{"compound": "Sc₂TeS₂ (011) surface", "space_group": "Immm", "system": "S-terminated, with Sc beneath, from the bulk band edges", "method": "HSE", "CBM depth below vacuum [eV]": 4.29}
{"compound": "Ca₃AlP₃", "space_group": "Pnma", "system": "O_P center, Wyckoff position 4c at (0.1, 0.25, 0.88), growth conditions giving the defect its lowest formation energy", "method": "r²SCAN with HSE06 band edges", "defect formation energy at the valence band maximum (q = +1) [eV]": -0.26, "defect formation energy at the valence band maximum (q = 0) [eV]": 1.28, "defect formation energy at the valence band maximum (q = -1) [eV]": 3.05}
{"compound": "V6SiSb", "space_group": "Pm-3", "system": "(111) surface, ending in half a plane of Si over 3 V", "method": "r²SCAN", "outward relaxation of surface Si atoms relative to the slab center [Å]": -0.38}
{"compound": "ScNbCo₂Bi₂ (001) surface", "space_group": "Pmn2₁", "system": "terminated by half a plane of Co, with Co and NbBi beneath, from the bulk band edges", "method": "r²SCAN", "ionization potential (IP) [eV]": 3.84}